[HSE06] Ca2NbVO6 (P21/c): computed smallest valence-to-conduction band separation at the same k-point = 2.43 eV
[r2SCAN] intermetallic HfAgAu2 (Pmmn): ε′(633 nm) = -2.7, imaginary part of the dielectric function at 633 nm = 16
[r2SCAN with spin–orbit coupling] cesium rubidium rhenium oxide (Cs4RbReO6) (C2/m): valence-band spin splitting Δv = 0.00 meV, α (VB spin splitting) = 0.00 eV Å, spin-splitting energy ΔE (CB) = 0.00 meV, SOC-induced spin-splitting parameter α (conduction band) = 0.00 eV Å
[r2SCAN] silver copper sulfide (Ag5CuS3) (C2/m): average volume of silver atoms by Bader partitioning = 19.9 Å³, average volume of copper atoms by Bader partitioning = 14.9 Å³, average volume of sulfur atoms by Bader partitioning = 21.5 Å³
[r2SCAN] intermetallic Dy2Fe14Al3 (R-3m): partial DOS of Dy 5d states at EF per eV and Dy atom = 0.67, partial DOS of Fe 3d states at EF per eV and Fe atom = 0.85, partial DOS of Al 3p states at EF per eV and Al atom = 0.31
[r2SCAN] intermetallic UNi2Ru (P4/mmm): DOS at EF with SOC = 0.33 per eV per atom
[r2SCAN+rVV10] intermetallic Ca3Ag4Bi4 (Immm): ΔHf = -0.5 eV per atom
[r2SCAN] manganese palladium sulfide (Mn3PdS6) (R-3): average QTAIM charge of Mn = 1.33 e, average QTAIM charge of Pd = 0.45 e, average QTAIM charge of S = -0.74 e
[r2SCAN+U] calcium chromium zirconium oxide (Ca2CrZrO6) (P2_1/c): CB effective mass me* at 16° from the a* direction = 8.1 m_e, electron effective mass along b = 18 m_e, effective mass of electrons at an angle of 16° to the crystallographic c axis = 18 m_e
[r2SCAN+rVV10] ordered Hg0.25Cd0.75Cl2 (R-3m): atomic volume = 25 Å³/atom
[HSE06] manganese indium aluminum fluoride (MnInAlF6) (P312): computed smallest valence-to-conduction band separation at the same k-point = 5.08 eV
[r2SCAN] Ba3Cu2Sc2O5S2 (I4/mmm): atomic volume = 17 Å³/atom